Computed values

AgLa₃O₆ [#10], lattice fixed to that of La₃CuO₆ by r²SCAN -> shear modulus (Hill average) 56.25 GPa, Young's modulus (Hill average) 149.4 GPa, Poisson's ratio (Hill average) 0.328, longitudinal speed of sound in a polycrystal 5.625 km/s, transverse speed of sound in a polycrystal 2.846 km/s
Ru2CoSi [F-43m] by HSE (remark: doubtful: the cell is unstable against strain in DFT) -> shear modulus (Hill average) 82.49 GPa, Young's modulus (Hill average) 220.9 GPa, elastic constant C11 301.6 GPa, elastic constant C12 192.7 GPa, elastic constant C44 109.0 GPa, Poisson's ratio (Hill average) 0.339
AgO₃S [#11] by GGA-PBEsol -> shear modulus (Hill average) 16.84 GPa, Young's modulus (Hill average) 45.27 GPa, Poisson's ratio (Hill average) 0.344, longitudinal speed of sound in a polycrystal 3.740 km/s, transverse speed of sound in a polycrystal 1.823 km/s
CoNi₆Pt₂ [#12] by SevenNet-0 (machine-learned potential) -> shear modulus (Hill average) 61.20 GPa, Young's modulus (Hill average) 170.0 GPa, Poisson's ratio (Hill average) 0.389, longitudinal speed of sound in a polycrystal 5.216 km/s, transverse speed of sound in a polycrystal 2.224 km/s, elastic Debye temperature 327.4 K
O₈Pt₃ [#148] by MACE-MPA-0 (machine-learned potential) -> shear modulus (Hill average) 67.74 GPa, Young's modulus (Hill average) 163.8 GPa, elastic constant C11 173.8 GPa, elastic constant C12 65.86 GPa, elastic constant C13 48.32 GPa, elastic constant C33 173.5 GPa
ordered Hf₀.₂₅Zr₀.₇₅Zn₂ [#156] by MACE-MPA-0 (machine-learned potential) -> shear modulus (Hill average) 49.26 GPa, Young's modulus (Hill average) 125.6 GPa, elastic constant C11 161.2 GPa, elastic constant C12 56.98 GPa, elastic constant C13 64.17 GPa, elastic constant C33 145.5 GPa
CaSb₄ [#14] by PET-MAD-S 1.6 (machine-learned potential) -> shear modulus (Hill average) 12.15 GPa, Young's modulus (Hill average) 32.15 GPa, Poisson's ratio (Hill average) 0.323, longitudinal speed of sound in a polycrystal 3.092 km/s, transverse speed of sound in a polycrystal 1.582 km/s, elastic Debye temperature 159.7 K
BaFLuTe₂ [#123] by r²SCAN -> shear modulus (Hill average) 29.68 GPa, Young's modulus (Hill average) 74.49 GPa, elastic constant C11 107.2 GPa, elastic constant C12 26.05 GPa, elastic constant C13 12.87 GPa
AuGa₂PSe₂ [#119] by PET-OMAD-S (machine-learned potential) -> shear modulus (Hill average) 26.38 GPa, Young's modulus (Hill average) 70.29 GPa, elastic constant C11 105.0 GPa, elastic constant C12 39.25 GPa, elastic constant C13 60.31 GPa, elastic constant C33 102.7 GPa
Sn₂W [#70] by r²SCAN -> shear modulus (Hill average) 80.00 GPa, Young's modulus (Hill average) 200.8 GPa, Poisson's ratio (Hill average) 0.255, longitudinal speed of sound in a polycrystal 4.666 km/s, transverse speed of sound in a polycrystal 2.677 km/s, elastic Debye temperature 321.5 K
CeCs₂I₆ [#225] by GGA-PBEsol -> shear modulus (Hill average) 4.95 GPa, Young's modulus (Hill average) 12.90 GPa, elastic constant C11 15.64 GPa, elastic constant C12 8.51 GPa, elastic constant C44 6.16 GPa
FeNi₄Pt [#47] by MACE-MPA-0 (machine-learned potential) -> shear modulus (Hill average) 92.24 GPa, Young's modulus (Hill average) 241.1 GPa, Poisson's ratio (Hill average) 0.307, longitudinal speed of sound in a polycrystal 5.439 km/s, transverse speed of sound in a polycrystal 2.871 km/s, elastic Debye temperature 417.3 K
In₂N₄SnZn [#6] by r²SCAN -> shear modulus (Hill average) 60.06 GPa, Young's modulus (Hill average) 157.8 GPa, Poisson's ratio (Hill average) 0.313, longitudinal speed of sound in a polycrystal 5.749 km/s, transverse speed of sound in a polycrystal 2.998 km/s, elastic Debye temperature 408.7 K
Ba₂HgNRu [#123] by SevenNet-0 (machine-learned potential) -> shear modulus (Hill average) 17.50 GPa, Young's modulus (Hill average) 46.66 GPa, elastic constant C11 61.19 GPa, elastic constant C12 20.08 GPa, elastic constant C13 29.51 GPa, elastic constant C33 198.4 GPa
BaCuPS₄ [#82] by r²SCAN -> shear modulus (Hill average) 9.75 GPa, Young's modulus (Hill average) 26.75 GPa, elastic constant C11 67.32 GPa, elastic constant C12 28.05 GPa, elastic constant C13 30.73 GPa
AcBi₂Li₂Na [#164] by GGA-PBEsol -> shear modulus (Hill average) 28.08 GPa, Young's modulus (Hill average) 66.92 GPa, elastic constant C11 77.64 GPa, elastic constant C12 15.10 GPa, elastic constant C13 18.88 GPa
Co₄Pd₃ [#139] by PET-OMat-S (machine-learned potential) -> shear modulus (Hill average) 75.86 GPa, Young's modulus (Hill average) 198.3 GPa, elastic constant C11 295.8 GPa, elastic constant C12 83.78 GPa, elastic constant C13 137.8 GPa, elastic constant C33 232.8 GPa
AgPRb₂ [#63] by PET-OMAD-S (machine-learned potential) -> shear modulus (Hill average) 11.97 GPa, Young's modulus (Hill average) 30.33 GPa, Poisson's ratio (Hill average) 0.267, longitudinal speed of sound in a polycrystal 2.971 km/s, transverse speed of sound in a polycrystal 1.674 km/s, elastic Debye temperature 178.2 K
Cl₂Sr₂Te [#166], lattice fixed to that of Sr₂TeBr₂ by rev-vdW-DF2 -> shear modulus (Hill average) 5.25 GPa, Young's modulus (Hill average) 12.22 GPa, elastic constant C11 39.40 GPa, elastic constant C12 8.06 GPa, elastic constant C13 -0.12 GPa
YAuTe2 [P-3m1] by AM05 (remark: doubtful: the cell is unstable against strain in DFT) -> shear modulus (Hill average) 18.12 GPa, Young's modulus (Hill average) 50.05 GPa, elastic constant C11 91.94 GPa, elastic constant C12 50.65 GPa, elastic constant C13 58.73 GPa, elastic constant C33 117.0 GPa
wolframite-type GaNbO₄ by r²SCAN -> shear modulus (Hill average) 83.58 GPa, Young's modulus (Hill average) 222.1 GPa, Poisson's ratio (Hill average) 0.329, longitudinal speed of sound in a polycrystal 7.453 km/s, transverse speed of sound in a polycrystal 3.765 km/s
AgCd₂InS₄ [#121] by PET-MAD-S 1.6+D3(BJ) (machine-learned potential) -> shear modulus (Hill average) 12.11 GPa, Young's modulus (Hill average) 34.02 GPa, elastic constant C11 68.43 GPa, elastic constant C12 55.89 GPa, elastic constant C13 55.33 GPa, elastic constant C33 66.16 GPa
Ga₃N₄Y [#25] by GGA-PBEsol -> shear modulus (Hill average) 57.66 GPa, Young's modulus (Hill average) 154.1 GPa, Poisson's ratio (Hill average) 0.337, longitudinal speed of sound in a polycrystal 6.377 km/s, transverse speed of sound in a polycrystal 3.166 km/s
Cu₃Mo₄ [#69] by EAM (force field) (remark: doubtful: it relaxed to a cell whose proportions differ from the given one's by over 8%) -> shear modulus (Hill average) 74.33 GPa, Young's modulus (Hill average) 191.5 GPa, Poisson's ratio (Hill average) 0.288, longitudinal speed of sound in a polycrystal 5.212 km/s, transverse speed of sound in a polycrystal 2.843 km/s, elastic Debye temperature 384.4 K
MgZnSeTe [Pmm2] by PET-MAD-S 1.6 (machine-learned potential) -> shear modulus (Hill average) 19.99 GPa, Young's modulus (Hill average) 52.42 GPa, Poisson's ratio (Hill average) 0.311, longitudinal speed of sound in a polycrystal 4.045 km/s, transverse speed of sound in a polycrystal 2.119 km/s, elastic Debye temperature 233.4 K
cubic double perovskite AlNbO₆Sr₂ by BEEF-vdW -> shear modulus (Hill average) 103.8 GPa, Young's modulus (Hill average) 256.9 GPa, elastic constant C11 276.5 GPa, elastic constant C12 106.4 GPa, elastic constant C44 118.6 GPa
CoYZn₄ [#216] by MACE-MPA-0 (machine-learned potential) -> shear modulus (Hill average) 48.03 GPa, Young's modulus (Hill average) 124.8 GPa, elastic constant C11 154.6 GPa, elastic constant C12 78.11 GPa, elastic constant C44 55.92 GPa, Poisson's ratio (Hill average) 0.299
Co₇Ru₅ [#156] by PET-OMat-S (machine-learned potential) -> shear modulus (Hill average) 118.0 GPa, Young's modulus (Hill average) 299.7 GPa, elastic constant C11 389.7 GPa, elastic constant C12 139.7 GPa, elastic constant C13 122.1 GPa, elastic constant C33 406.7 GPa
As₂BGa [#115] by optB88-vdW -> shear modulus (Hill average) 61.59 GPa, Young's modulus (Hill average) 148.3 GPa, elastic constant C11 171.4 GPa, elastic constant C12 22.58 GPa, elastic constant C13 51.02 GPa
CaO₆Zn₅ [#156] by MACE-MPA-0 (machine-learned potential) -> shear modulus (Hill average) 15.67 GPa, Young's modulus (Hill average) 44.92 GPa, elastic constant C11 158.4 GPa, elastic constant C12 91.60 GPa, elastic constant C13 82.05 GPa, elastic constant C33 176.3 GPa
TlSnSbBr6 [P312] by PET-OMAD-S (machine-learned potential) -> shear modulus (Hill average) 3.90 GPa, Young's modulus (Hill average) 10.74 GPa, elastic constant C11 23.02 GPa, elastic constant C12 17.24 GPa, elastic constant C13 11.12 GPa, elastic constant C33 14.68 GPa
AuPd₄Y [#216] by r²SCAN -> shear modulus (Hill average) 56.33 GPa, Young's modulus (Hill average) 150.0 GPa, elastic constant C11 211.9 GPa, elastic constant C12 116.6 GPa, elastic constant C44 62.98 GPa, Poisson's ratio (Hill average) 0.332